Calculated properties

r2SCAN+rVV10 predicts that the rhombohedral Sb3Se4 (10-11) surface [R-3m, No. 166] (Sb-terminated, with Se, Se, Sb and Se beneath) has a displacement of surface antimony atoms away from the middle of the slab of -0.25 Å. r2SCAN meta-GGA predicts that the hexagonal Sm2Zn6Ge3 (10-10) surface [P-62m, No. 189] (Ge-terminated, with Sm beneath) has a displacement of surface germanium atoms away from the middle of the slab of 0.05 Å. r2SCAN meta-GGA predicts that the tetragonal MgPd4Au3 (1 1 4) surface [I4/mmm, No. 139] (MgPd4Au3-terminated, with MgPd4Au3 beneath) has a displacement of surface palladium atoms away from the middle of the slab of -0.03 Å, a displacement of surface gold atoms away from the middle of the slab of 0.03 Å and a displacement of surface magnesium atoms away from the middle of the slab of -0.02 Å. r2SCAN meta-GGA gives the orthorhombic Sb3O7F (1 0 0) surface [Cmmm, No. 65] (terminated by 2 O, with Sb3O3F beneath) a displacement of surface oxygen atoms away from the middle of the slab of 0.04 Å.